1. face-centered cubic aluminum, neutral hydrogen interstitial (H(i)), supercell size: 27 atoms, reference: pure elements: r2SCAN meta-GGA (remark: doubtful) E_f 0.91 eV
2. ordered Sn0.5Si0.5SSe [Pm, #6], 2D form, 1 monolayer: PBE+D3(BJ) formation energy from the elements -0.36 eV atom⁻¹